Formula & Case & Method & Remark & Result \\
\hline
Cd in place of Ga or In at the interface of In0.5Ga0.5P on GaAs(001) & 1.56×10¹⁴ per cm² & DFT (r2SCAN) & - & segregation energy from bulk GaAs -0.10 eV; segregation energy from bulk In0.5Ga0.5P -0.15 eV; impurity transfer energy from bulk GaAs to bulk In0.5Ga0.5P 0.04 eV \\
B_Si at the NiSi2(110)/Si(110) interface & 1.59×10¹⁴ per cm² & hybrid DFT (HSE06) & a nearly equal site gives another shift; the reference site may not be converged; an idealized interface; the same calculation in r2SCAN failed its lab check & segregation energy relative to bulk silicon -0.82 eV; segregation energy from bulk NiSi2 -1.19 eV; relative solute energy in bulk NiSi2 (solute in bulk Si taken as zero) 0.38 eV \\
interfacial Ge_Si in the rough model of SiO2 on Si(001) & 0.42×10¹⁴ per cm² & DFT (r2SCAN) & an idealized interface; this method failed its lab check & segregation energy relative to bulk silicon -0.07 eV; upward shift of the SiO2 band edges relative to silicon caused by the dopant -0.01 eV \\
interfacial Cl interstitial in the abrupt model of SiO2 on Si(110) & 0.8×10¹⁴ per cm² & DFT (r2SCAN) & another sort of site lies lower; a nearly equal site gives another shift; an idealized interface; this method failed its lab check & segregation energy relative to bulk silicon -2.43 eV; upward shift of the SiO2 band edges relative to silicon caused by the dopant 0.14 eV \\